Within optB88-vdW//rev-vdW-DF2, the fragmentation of adsorbed SiFN(CH3)2 into N(CH3)2 and SiF adspecies on Si-terminated Mo3Si(110) (remark: not checked against measurements) is found to have a ΔE of reaction with adsorbates at infinite separation of 0.43 eV. Within r²SCAN ΔSCF on r²SCAN+rVV10 geometries, an O atom (bonded to C, and to 2 Mo of the surface) of intact adsorbed benzaldehyde on Mo(110)-(2×1) with 0.5 ML of O in threefold hollow sites (0.89 nm⁻² coverage) (remark: its lab check passed, but had no case like this) is found to have an O 1s BE (vs. EF, one-point calibration to experiment) of 530.84 eV. fluorine incorporated in place of oxygen in an amorphous InGaZnO4 network quenched at 270 kelvin per picosecond (total charge +1, fluoride configuration, first shell of F: Ga/Zn/Zn at 1.88/2.20/2.45 Å) was studied in DFT-r2SCAN (remark: a learned potential made the glass), where its highest defect-mode frequency in the harmonic, fixed-host approximation equals 422 1/cm and its Bader charge q_Bader of that F equals -0.79 e. the CN* adlayer on hexagonal MoSi2(10-11) (Si termination) (surface cell area 1.07 nm²) was studied in RPBE//rev-vdW-DF2 (remark: not checked against measurements; the surface itself rearranges; at best metastable in rev-vdW-DF2; lies above a mixture of thinner and denser layers in rev-vdW-DF2; may be far too high, as forms that rebuild the surface were set aside), where its average formation energy per adsorbate at a coverage of 9.4 nm⁻², relative to gas-phase CH4, NH3 and H2 equals 3.12 eV and its average formation energy per adsorbate at a coverage of 11.2 nm⁻², relative to gas-phase CH4, NH3 and H2 equals 3.22 eV. Within PBEsol + non-self-consistent spin-orbit coupling on rescaled r²SCAN geometries, a substrate-free layer, 0.43 nm thick, parallel to the (112) plane of TaP [I41md, no. 109] (4-atomic-layer slab, asymmetrically terminated, topmost layer Ta, 300 K, J ∥ [11-1]) (remark: not checked against measurements; very sensitive to the Fermi level) is found to have a Sharvin conductance per width GSh/W at a Fermi-level offset of -0.2 eV of 3.12 G₀/nm, a Sharvin conductance per width GSh/W at a Fermi-level offset of -0.1 eV of 1.41 G₀/nm, a Sharvin conductance per width GSh/W at a Fermi-level offset of +0.1 eV of 1.37 G₀/nm and a Sharvin conductance per width GSh/W at a Fermi-level offset of +0.2 eV of 2.61 G₀/nm. 5-atom Al cluster on the Al(111) surface (no reaction with the surface) was studied in DFT-PBEsol (remark: the same calculation in r2SCAN+rVV10 missed its lab check), where its energy of the heaped or upright form less the flat-lying form equals 0.44 eV. Within HSE06-D3(BJ)//r²SCAN+rVV10, the etch step Cl(g) → Cl (on the site's own Si), with the surface's Si-Si (the named bond) parted (the first reaction of Cl• near the Si-Si back bond of (*Si)2SiCl2; once the site has reacted with 1 HCl) on Si(111), with one H on each top Si atom (1.15 nm² cell) (remark: this method missed its lab check on barriers; a barrierless path may exist; another bond may react more easily; its electronic state is in doubt; semilocal DFT tends to lower or remove radicals' barriers; the etchant has already bound at the start; the path was followed in a higher electronic state; the saddle may be that of another motion; without the halogen atom's spin-orbit coupling) is found to have a TS energy relative to separated reactants of -0.83 eV. The reaction Ru(EtCp)2 → Ru(EtCp)* + EtCp* (Ru(EtCp)2 = bis(ethylcyclopentadienyl)ruthenium) on clean Ru(0001) surface (1.01 nm² supercell) was studied in rev-vdW-DF2//r²SCAN+rVV10 (remark: r2SCAN+rVV10 missed its lab check on barriers; a higher saddle may lie on the way; a structure isn't fully relaxed; crowded by its periodic images; the adsorbed molecule has a nearly broken bond), where its transition-state energy relative to the adsorbed state equals 1.63 eV.